Calculated properties

formula & case & functional & remark & ⁷¹Ga quadrupole coupling constant (C_Q) [MHz] & asymmetry parameter of the nuclear quadrupole interaction \\
\hline
non-crystalline InGaZnO$_{4}$ & Ga atom (bonded to 5 O; 3.69 Å from the defect) at an O vacancy (charge 0; the missing O was bonded to 3 In and 1 Ga; nearest metals In at 1.5 Å, In at 2.1 Å, Ga at 2.5 Å, In at 2.8 Å and Ga at 3.5 Å) & r²SCAN & such values missed their lab check; a learned potential made the glass & -16.5 & 0.12 \\